Simulation summary

With HSE06-D3(BJ)//r²SCAN+rVV10, we obtain for the reaction Al* + H(Me2amd)(g) → Al(Me2amd)* + H* (on O) (Me2amd = N,N'-dimethylacetamidinate) at a top Al atom (originally bonded to 3 O) on clean amorphous Al2O3 surface (1.11 nm² cell) (remark: not checked against measurements; one patch of a glass that a learned potential made) a ΔE_rxn for the ligand-uptake step of -2.73 eV.
With rev-vdW-DF2//r²SCAN+rVV10, we obtain for the reaction Hf(CF3COO)* + CF3COOH(g) → Hf(CF3COO)2* + H* (on O) at a top Hf atom (originally bonded to 5 O) on clean amorphous HfO2 surface (1.19 nm² cell) (remark: not checked against measurements; a state may be metastable; one patch of a glass that a learned potential made) a ΔE_rxn for the ligand-uptake step of -1.90 eV.
Calculations on the reaction Al* + NMe3(g) → Al(NMe3)* at the added Al atom (originally bonded to 5 F) on alpha-AlF3 (01-12) slab with one surplus AlF3 formula unit on the surface (1.92 nm² cell) with HSE06-D3(BJ)//r²SCAN+rVV10 (remark: not checked against measurements; a state may be metastable) yield a ΔE_rxn for the ligand-uptake step of -1.21 eV.
With HSE06-D3(BJ)//r²SCAN+rVV10, we obtain for the reaction HfCl3* + F* + HCl(g) → HfCl4* + HF(g) at a top Hf atom (originally bonded to already come out onto the surface, 6.3 Å from its site, and has 6 F) on fluorinated monoclinic HfO2(-111), with 18.3 F per nm² (in a rebuilt form of the surface, 1.31 nm² cell) (remark: not checked against measurements; a state may be metastable; includes a rearrangement of the surface; the surface has many rebuilt forms, and lower ones may exist; the surface is metastable, as it has a lower form) a ΔE_rxn for the ligand-uptake step of 0.36 eV.
With ωB97M-V//r²SCAN+rVV10, we obtain for the reaction Hf* + F* + HCOOH(g) → Hf(HCOO)* + HF(g) at a top Hf atom (originally bonded to 6 F) on glassy HfF4 (1.39 nm² cell) (remark: not checked against measurements; one site of one small amorphous model) a ΔE_rxn for the ligand-uptake step of -0.41 eV.